Simulation summary

At the DFT (LDA) level, a neutral Sn-site vacancy (V_Sn) in SnZnPAs (P3m1) (36-atom simulation cell) (remark: doubtful: the moment doesn't fit the electron count, so bands are partly filled on this k-mesh) shows a calculated gap between the highest occupied and lowest unoccupied levels of 0.000 eV. At the DFT-PBEsol level, P substituting for Si (next to 2 Ge and 2 Si) in GeSi3 (Cmcm) (8.33% P) shows a calculated gap between the highest occupied and lowest unoccupied levels of 0.000 eV. At the DFT (LDA) level, Ti substituting for Sb (site 1 of 2) in GeSb2Se4 (R3m) (12.5% Ti) (remark: doubtful: the moment doesn't fit the electron count, so bands are partly filled on this k-mesh) shows a calculated gap between the highest occupied and lowest unoccupied levels of 0.000 eV. At the DFT-PBE level, a neutral Ni-on-S antisite in NiS (P42/mmc) (32-atom cell) shows a calculated gap between the highest occupied and lowest unoccupied levels of 0.000 eV. According to DFT-PBEsol, an In-for-Ge substitution (In_Ge) in a sheet of GST124 (1 out of 4) has a calculated gap between the highest occupied and lowest unoccupied levels of 0.000 eV and a calculated maximum gap around the Fermi energy of 0.223 eV. At the DFT-PBE level, a neutral Sb-on-Ta antisite in TaNb3Sb4 (Pmm2) (32-atom cell) shows a calculated gap between the highest occupied and lowest unoccupied levels of 0.000 eV. At the r2SCAN+D3(BJ)-ATM level, a C-for-N substitution (C_N) in ordered MgSn₀.₅Si₀.₅N₂ (I4̄) (1 out of 20) shows a calculated gap between the highest occupied and lowest unoccupied levels of 1.101 eV. According to DFT-r2SCAN, a neutral S vacancy in Ge4STe3 (Cm) (32-atom cell) has a calculated gap between the highest occupied and lowest unoccupied levels of 0.000 eV. At the rev-vdW-DF2 level, In substituting for W in WMoSe2Te2 (P-6m2) (1 in 4) shows a calculated gap between the highest occupied and lowest unoccupied levels of 0.000 eV. At the DFT-PBEsol level, the neutral C self-interstitial (Cᵢ) in ordered Sn₀.₂Si₀.₈C (P3m1) (30-atom simulation cell) shows a calculated gap between the highest occupied and lowest unoccupied levels of 0.049 eV. At the DFT-PBE level, a Sn-for-Sb substitution (Sn_Sb) in In₃As₂Sb (P3m1) (1 out of 4) (remark: doubtful: the moment doesn't fit the electron count, so bands are partly filled on this k-mesh) shows a calculated gap between the highest occupied and lowest unoccupied levels of 0.000 eV. According to PBE+D3(BJ), a neutral Hf-site vacancy (V_Hf) in ordered Hf₀.₅Zr₀.₅Se₂ (P3̄m1) (24-atom simulation cell) has a calculated gap between the highest occupied and lowest unoccupied levels of 0.000 eV. At the DFT-HSE06 level, a N-for-O substitution (N_O) (site 2 of 3) in thortveitite-type indium disilicate (14.3% N substitution) shows a calculated gap between the highest occupied and lowest unoccupied levels of 2.491 eV, a net μ_spin per cell of 1 μ_B and a max. atomic spin moment m_s of 0.555 μ_B. At the DFT-r2SCAN level, ordered Ga₀.₈₇₅Al₀.₁₂₅P₀.₂₅As₀.₇₅ (R3) shows a calculated gap between the highest occupied and lowest unoccupied levels of 0.000 eV. At the HSE03 level, a neutral Te vacancy (site 1 of 5) in Bi5SbSeTe5 (P3m1) (36-atom cell) (remark: doubtful: the step to a band edge, which was taken from another method's bands, may not hold here) shows a calculated gap between the highest occupied and lowest unoccupied levels of 0.000 eV. At the DFT (LDA) level, a neutral Sb-site vacancy (V_Sb) (next to 3 Al and 1 Ga) in GaAl₅As₂Sb₄ (C2) (36-atom simulation cell) shows a calculated gap between the highest occupied and lowest unoccupied levels of 0.000 eV.